DFT results

Crystal & Symmetry & System & Theory & Remark & Result \\
\hline
P42/nmc tetragonal ZrO2, Sb on 18.8% of cation sites, compensating O vacancies on 4.69% of O sites & - & stress-free, one quasi-random Zr26Sb6O61 cell & r2SCAN+rVV10 & this method missed its lab check; the tetragonal cell is distorted, and is tetragonal only on average & total energy relative to the ferroelectric orthorhombic phase (Pca21) -31.9 meV per formula unit \\
splitting of a free SiHFBr molecule into neutral SiFBr and H fragments & - & - & ωB97M-V//ωB97X-D3(BJ) & not checked against measurements & bond dissociation energy (BDE) at 0 K 1.73 eV \\
amorphous In2O3 & - & O atom (neighbours In at 2.13 Å (which has 6 O), In at 2.13 Å (5 O), In at 2.21 Å (6 O), In at 2.31 Å (5 O); 2.99 Å from the defect) at an O vacancy holding one H (charge +1; as H on metal; the missing O was bonded to 4 In; nearest metals In at 2.2 Å, In at 2.2 Å, In at 2.4 Å, In at 2.6 Å and In at 3.6 Å) & r²SCAN & such values missed their lab check; a learned potential made the glass; includes a lasting rearrangement of the glass; the sign means little, as η is near 1 & ¹⁷O C_Q 2.90 MHz; ηQ 0.91 \\
In-Ga-Zn oxide (amorphous, 5:1:6 metal atomic ratio) & - & Zn atom (bonded to 4 O; 2.76 Å from the defect) at an O vacancy holding one H (charge +1; as H on metal; the missing O was bonded to 2 In and 2 Zn; nearest metals Zn at 2.0 Å, In at 2.3 Å, Zn at 2.4 Å, In at 2.5 Å and Zn at 2.9 Å) & r²SCAN & not checked against measurements; a learned potential made the glass; without the cell's charged background, about 0.2 eV higher per unit of positive charge; with the core hole its sign may differ & initial-state zinc 1s core-electron binding energy minus its mean value in the film without defects 0.12 eV; initial-state ΔBE(Zn 1s) vs. the same atom without the defect 0.20 eV \\
isolated Ni adatom on NH-terminated TiN(111) (1 ML NH on the sites of the next N layer) & - & - & r2SCAN+rVV10 & this method missed its lab check on metal adatoms; an idealized termination & adsorption energy relative to the free atom (negative = bound) -2.965 eV \\
gas-phase dissociative ionization e⁻ + SiCl(OMe) → Si(OMe)⁺ + Cl + 2 e⁻ & - & - & B2GP-PLYP-D3(BJ)//ωB97X-D3(BJ) & not checked against measurements & reaction threshold energy from thermochemistry at 0 K 10.74 eV \\
a free-standing (011) film of 8 cation layers cut from monoclinic (P21/c) Hf0.5Zr0.5O2 & - & Hf and Zr in alternate planes, with 1 × (O replaced by NH) on each face per 38 Å² cell & r2SCAN+rVV10 & not checked against measurements; sensitive to the arrangement of H; the k-mesh can miss a band edge & E_vac − E_CBM(bulk) at the surface with the higher vacuum level 2.11 eV; electron affinity from the bulk CBM at the surface with the lower vacuum level 2.07 eV \\
subsurface interstitial B under the Ru/Si-terminated CsCl-type RuSi(110) surface & - & 1.4 B atoms/nm², most stable site up to 2.15 Å deep & BEEF-vdW on rescaled rev-vdW-DF2 geometries & the same calculation in rev-vdW-DF2 missed its lab check on pure metals; a host atom moved far off its site & energy of absorption per B atom from BH3 gas with release of 3/2 H2 gas (negative if exothermic) 0.32 eV; energy with respect to surface-adsorbed B 0.19 eV \\
gaseous Fe(CO)3(NMe3) & - & name: tricarbonyl(trimethylamine)iron & ωB97M-V//ωB97X-D3(BJ) & not checked against measurements; spin-contaminated & EA_v 0.09 eV; adiabatic EA 0.53 eV; vertical electron detachment energy of the anion 1.10 eV \\
wurtzite GaN with 25% Be and 25% Sn on the cation sublattice & - & stress-free, one quasi-random Ga24Be12Sn12N48 cell, single domain & LDA & not checked against measurements & piezoelectric coefficient e33 1.15 C m⁻²; piezoelectric coefficient e31 -0.53 C m⁻²; piezoelectric coefficient e15 -0.28 C m⁻²; effective piezoelectric stress coefficient e31,f of a clamped film -0.88 C m⁻² \\
IGZO (ZnInGaO4) & R3m, no. 160 & vacancy on O's site, ordered model, (1 Zn + 3 In)-coordinated O site, neutral, 1e20 defects/cm³, averaged over directions & PBEsol (partly with r2SCAN force constants) + T-matrix and Boltzmann transport & the same calculation in r2SCAN missed its lab check; the real, disordered material conducts heat much less well; probably a little high, from the phonon mesh; a lower structure may have been missed; this charge state may not be the stable one & lattice thermal conductivity suppression (1 − κL/κL,0) at 300 K 33 %; increase in inverse thermal conductivity at 300 K 22 m K/kW \\
amorphous In-Ga-Zn oxide (In:Ga:Zn = 4:1:1) & - & O atom (bonded to 4 In; 3.97 Å from the defect) at interstitial H (charge -1; as H on metal; nearest metals In at 1.9 Å, In at 2.0 Å, Ga at 2.8 Å, In at 3.0 Å and In at 3.1 Å) & r²SCAN & such values missed their lab check; a learned potential made the glass; usually not the lowest form at this charge & ¹⁷O C_Q -1.72 MHz; ηQ 0.39 \\
clean Ir(111) surface after uptake of 5.2 S atoms/nm² & - & 0.76 nm² cell & rev-vdW-DF2//r2SCAN+rVV10 & r2SCAN+rVV10 missed its lab check on level shifts & work function Φ 5.15 eV; work function change relative to the unmodified surface -0.61 eV \\
MoOCl4 adsorbed on the clean m-WO3(001) surface & - & coverage 0.92 per nm², intact & ωB97M-V//r2SCAN+rVV10 & not checked against measurements & electronic adsorption energy ΔE_ads, exothermic negative -1.19 eV \\
Si DB backed by three Si atoms near the Si(001)/SiO2 interface & - & 0.7 Å into the Si from interface 2, total charge 0, reaction: Si• + H2 → Si-H + H & LC-ωPBE & one path at one site in one model; the released atom ends up bonded, not free; an end point may not be fully relaxed; the path dips below its end; the same calculation in HSE06 missed its lab check & final-state energy, EFS, with the bare neutral dangling bond and H2 in the gas phase as the energy zero 0.20 eV \\
isolated slab with 8 metal-atom layers built from bulk P42/nmc HfO2 in the (100) orientation & - & indexed on a 3.6 × 3.6 × 5.2 Å cell, at +1.5% biaxial strain, bare & one-shot HSE06 on r2SCAN+rVV10 orbitals and geometries & not checked against measurements; the film left that phase as it relaxed, and what it became depends on the search & surface excess energy per unit area, averaged over both sides and referenced to the equally strained crystal 1.175 J/m²; excess energy over the strain-free bulk monoclinic polymorph (P21/c) 513.1 meV per cation \\
amorphous hydrogenated carbon (a-C:H) containing 36 at.% hydrogen (C96H54 model) & - & one N2 molecule, at one cell's lowest site, centred 2.69 Å from the nearest atom of the undisturbed glass, closest contact N to H 2.62 Å & PBE0-D3(BJ) on r2SCAN+rVV10 geometries & not checked against measurements; the glass is a bond-switching model; for the intact gas, which may also react with the glass & solution energy (relative to the free gas, negative if bound) -0.28 eV \\
Hf-N bond-breaking reaction in wet etching of an oxidized hafnium nitride surface (modeled as the cluster Hf(OH)3-NH2) by aqueous HF & - & 3 further explicit waters, etchant at 1 mol/L, a path on which the metal first binds the new group & ωB97M-V/C-PCM//B3LYP-D4 & this method missed its lab check; includes the metal's uptake of water; the metal may hold too few waters & G_rel of the reactant complex (RC) at 25 °C, with the infinitely separated reactants set to zero -168.7 kJ/mol; free energy of the Hf–F bond-forming transition state TS1 relative to the isolated reactants at 25 °C -126.5 kJ/mol; ΔG of the intermediate vs. separated reactants (bond intact, new ligand other than H2O on the metal, 25 °C) -217.6 kJ/mol; Gibbs free energy change ΔG on going from the separated reactants to the second TS (Hf–N scission) at 25 °C -148.7 kJ/mol; product-complex free energy at 25 °C, referenced to the free reactants -206.1 kJ/mol \\
bare Ru(0001) & - & reaction Ru(chd)(CO)3 → Ru(chd)(CO)2* + CO* (Ru(chd)(CO)3 = tricarbonyl(1,3-cyclohexadiene)ruthenium) at a full inhibitor layer of pyridine (bound by pyridine → pyridine*; 2.5 per nm²), 1.57 nm² cell & rev-vdW-DF2//r2SCAN+rVV10 & not checked against measurements; the inhibitors move aside, over an unknown barrier; the top may be a constrained point on the way into the layer & transition-state energy relative to the separated reactants 0.81 eV; increase in TS energy caused by the inhibitor, relative to the uninhibited surface, each at its best site 4.24 eV \\
β-Si3N4 & P63/m & Ta on Si's site, in its lowest form at each charge & HSE & not checked against measurements & (0/+) thermodynamic transition level above the valence band edge 3.08 eV; pressure coefficient of ε(+1/0) − EV 8 meV/GPa; ∂(E_CBM − ε(+1/0))/∂P 6 meV/GPa \\
oxidation of the Si–Si bond in the silicon cluster model SiH2(SiH3)-SiH3 by HO2⁻ in aqueous solution & - & 3 further explicit waters, etchant at 1 mol/L, multistep oxidation & PBE0-D3(BJ)/SMD//B3LYP-D4 & this method missed its lab check & G_rel of the reactant complex (RC) at 25 °C, with the infinitely separated reactants set to zero 29.9 kJ/mol; free energy of the Si–O bond-forming transition state TS1 relative to the isolated reactants at 25 °C 30.7 kJ/mol; Gibbs energy change on forming the intermediate (bond not yet broken) from the isolated reactants at 25 °C 22.3 kJ/mol; Gibbs free energy of TS2 (Si–O bond formation, Si–Si and O–O bond cleavage) relative to the separated reactants at 25 °C 42.9 kJ/mol; product-complex free energy at 25 °C, referenced to the free reactants -471.3 kJ/mol \\
gaseous Ti(allyl)Cl3 & - & name: (allyl)trichlorotitanium & binary-encounter-Bethe (BEB) theory on Hartree-Fock orbitals with an ωB97M-V threshold & not checked against measurements; Hartree-Fock's electronic state may differ from DFT's & kiz (Maxwellian, Te = 2 eV) 3.5e-16 m³/s; kiz (Maxwellian, Te = 3 eV) 3.2e-15 m³/s; kiz (Maxwellian, Te = 5 eV) 2.3e-14 m³/s; kiz (Maxwellian, Te = 10 eV) 1.3e-13 m³/s \\
the gas-phase reaction Ag(C5Me5) → Ag + C5Me5 & - & - & a collision-limit estimate on ωB97M(2)//PBE0-D3(BJ) & not checked against measurements & log10 of the upper limit to the high-pressure-limit rate constant (s⁻¹) at 200 °C 4.2; log10 of the upper limit to the high-pressure-limit rate constant (s⁻¹) at 300 °C 6.4; log10 of the upper limit to the high-pressure-limit rate constant (s⁻¹) at 400 °C 8.0 \\
an O vacancy near the interface of orthorhombic Hf0.5Zr0.5O2(100) on amorphous SiO2 & - & 1.8 Å into the amorphous SiO2 from interface 1, total charge 0, reaction: Si-Si + H2O → Si-OH + H-Si & r²SCAN & one path at one site in one model; the bonds that change differ from those named; not checked against measurements & activation energy of the forward reaction 2.13 eV; reverse activation energy 1.81 eV; reaction energy ΔEr (EFS − EIS) 0.32 eV \\
5-atom iridium cluster supported on bare β-Mo2N(001) & - & lowest form found, unreacted with the surface & r2SCAN+rVV10 & this method missed its lab check; rests on an intact structure that is metastable against reacting with the surface; the slab's magnetism may be an artefact & binding energy per atom relative to isolated adatoms (positive = bound) 0.21 eV; detachment energy of one atom to an isolated adatom 0.56 eV; energy per atom above the bulk-metal reference 0.95 eV; per-atom atomisation energy of the adsorbed cluster into gas-phase atoms, leaving the clean slab 6.63 eV; energy required to break up into separate 3- and 2-atom clusters on the surface 1.72 eV \\
gaseous Nb(nPr)Cl4 & - & - & PBE0-D3(BJ) & - & Nb-L bond length (L bound through C) 2.152 Å; shortest Nb-Cl bond length (center to ligand) 2.262 Å; longest center-to-ligand Nb-Cl distance 2.314 Å; q_IAO of the central Nb 1.31 e; net atomic charge of the central niobium atom by Bader partitioning 2.32 e \\
one added water molecule (whole or as two hydroxyls) in amorphous In-Ga-Zn oxide (In:Ga:Zn = 3:1:2) & - & at a site beside a void where it rests at charge 0 as two hydroxyls, with O bonded to Zn at 1.97 Å, Zn at 2.04 Å, In at 2.34 Å, and O bonded to Zn at 1.95 Å, Zn at 2.16 Å, In at 2.28 Å & DD-PBE0 & a learned potential made the glass; not checked against measurements, and a related check on crystals missed; one site in one model; includes a lasting rearrangement of the glass & reaction energy for dissociation of the molecule into two hydroxyls -0.13 eV \\
wurtzite ZnO with Mg on 75% of the cation sites & - & stress-free, one quasi-random Mg36Zn12O48 cell, single domain & r2SCAN+rVV10 & not checked against measurements & elastic tensor component C11 205 GPa; elastic tensor component C12 113 GPa; elastic tensor component C13 103 GPa; elastic tensor component C33 154 GPa; elastic tensor component C44 54 GPa \\
a shorted capacitor of wurtzite GaN (0001) between Co(0001) electrodes & - & 8 cation planes thick, hcp Co strained to fit the film, abrupt single-domain model & HSE06 band edges on the r2SCAN+rVV10 line-up & this method missed its lab check; an electrode reconstructed; in GaN, electron barriers came out too high and hole barriers too low & φBn at the interface where P points from the electrode into the film 1.12 eV; n-type Schottky barrier with polarisation pointing towards the interface 1.69 eV; p-type SBH (polarization away from the interface) 2.12 eV; hole barrier Φh at the interface with positive bound polarization charge 1.54 eV \\
InF3(01-12) & - & reaction In* + 3 F* + PMe3(g) → In vacancy + InF3(PMe3)(g) at a top In atom (originally bonded to 6 F), 1.17 nm² cell & r2SCAN+rVV10 & not checked against measurements & total reaction energy per atom removed 3.33 eV \\
aluminium oxide (Al2O3) & - & recoiling Al atom, corundum structure, bonded to 6 O, 190-atom cell at 0 K, kicked along [0.57 0.43 -1 -0.31], 3° from pointing at a bonded neighbour, on a line that passes 0.1 Å from the O atom 1.9 Å ahead, one trajectory after a recoil of 39.1 eV & PBEsol on r2SCAN geometries & not checked against measurements & stored energy of the relaxed damage 10.60 eV \\
disilicon dinitride oxide (Si2N2O) & Cmc21, no. 36 & (O_N–F_O) defect complex, in its lowest form at each charge & r²SCAN & not checked against measurements & relaxation volume (charge state -2, electron reservoir at the VBM) 6.5 Å3; charge-state -2 relaxation volume, Fermi level pinned to the conduction band edge -14.8 Å3; dΔE_f/dε for (001) in-plane biaxial strain (positive in tension), q = -2, εF = 0 at the VBM 4 meV/%; strain derivative of the defect formation energy under uniaxial tension along [100], charge state -2, Fermi level at the VBM -122 meV/% \\